rock-salt tin monoselenide in Fm-3m, cubic, neutral Sn-on-Se antisite (Sn_Se), supercell of 32 atoms, under tin-rich conditions; MACE-MPA-0 (machine-learned potential); formation energy: 0.59 eV
Ba2YTi3O8 in P4/mmm, tetragonal, neutral Ti vacancy (V_Ti) (5-fold site), 28-atom cell, chemical potentials of the pure elements; PBEsol (remark: doubtful: it includes the strain energy of another functional's geometry); formation energy: 2.55 eV